PdCo₆ (No. 12) by PBEsol → net magnetization 1.50 μB/atom
HfGa (P-6m2), (11-20) surface, 6.2 Å film by RPBE → work function 3.15 eV